{"formula": "rhombohedral Sn2AlCuO6", "sg": "R3", "xc": "PBEsol", "lowest ω_opt(Γ) (< 0 if imaginary) [cm⁻¹]": 88.90}
{"formula": "hexagonal Ru5Mo", "sg": "P-62m", "xc": "r2SCAN", "ρ_calc [g/cc]": 12.04, "average nearest-neighbor distance [Å]": 2.657, "lattice parameter a [Å]": 4.725, "c-axis length [Å]": 4.288, "average of the 12 shortest interatomic distances from the Mo site [Å]": 2.702}
{"formula": "tetragonal Co2ScYMg", "sg": "I-4m2", "xc": "SevenNet-0 (machine-learned potential)", "mean atomic volume [Å3/atom]": 18.7}
{"formula": "Ca4Pd4ZnHg", "sg": "C2/m", "xc": "PET-OMat-S (machine-learned potential)", "G_Hill [GPa]": 23.75, "modulus of elasticity (Hill average) [GPa]": 62.99, "polycrystalline Poisson's ratio ν (Hill average)": 0.326, "polycrystalline longitudinal sound velocity [km/s]": 3.829, "polycrystalline transverse sound velocity [km/s]": 1.947, "Debye temperature from elastic constants [K]": 229.8}
{"formula": "trigonal ordered Ti0.5Zr0.5Se1.5Te0.5", "sg": "P3m1", "xc": "vdW-DF3-opt2", "average DOS within approximately ±0.2 eV of the Fermi level [states/eV per atom]": 0.397}
{"formula": "rhombohedral B2PSb", "sg": "R3m", "case": "-1% strain applied along the [11-20] axis", "xc": "M06-SX", "calculated minimum vertical band gap [eV]": 1.769}
{"formula": "Sr6CuN", "sg": "C2/m", "xc": "PBEsol", "K0 [GPa]": 19}
{"formula": "trigonal ordered Ba0.5Sr0.5AgZn", "sg": "P-3m1", "xc": "HSE06", "formation energy from the elements [eV atom⁻¹]": -0.23}
{"formula": "Ta4Nb2MoW5", "sg": "I4mm", "xc": "r2SCAN+SOC", "average DOS within approximately ±0.4 eV of the Fermi level [states/eV per atom]": 0.732}
{"formula": "tetragonal ordered Sn0.8Ge0.2S", "sg": "I4", "xc": "PBEsol", "remark": "without LO-TO splitting", "top zone-centre optical mode [cm⁻¹]": 207}
{"formula": "KAuS2", "sg": "Pmmm", "xc": "TPSS", "mean atomic volume [Å3/atom]": 27.5}
{"formula": "SnAgGe", "sg": "F-43m", "xc": "PBEsol", "average DOS within approximately ±0.2 eV of the Fermi level [states/eV per atom]": 0.560, "elastic stiffness coefficient c11 [GPa]": 85.85, "elastic stiffness coefficient c12 [GPa]": 68.68, "elastic stiffness coefficient c44 [GPa]": -9.07}
{"formula": "SnGe5Si2", "sg": "R3m", "xc": "WC", "average DOS within approximately ±0.2 eV of the Fermi level [states/eV per atom]": 0.027}
{"formula": "trigonal Nb4CSb2P", "sg": "P-3m1", "case": "in the Zr4CSb2P lattice", "xc": "LAK", "average DOS within approximately ±0.2 eV of the Fermi level [states/eV per atom]": 0.516}
{"formula": "HfMoNi2Ge4", "sg": "P4mm", "xc": "PBEsol", "formation energy from the elements [eV atom⁻¹]": -0.39}
{"formula": "orthorhombic Cd2Hg2SnS5", "sg": "Imm2", "xc": "PBEsol", "lowest ω_opt(Γ) (< 0 if imaginary) [cm⁻¹]": -38.58}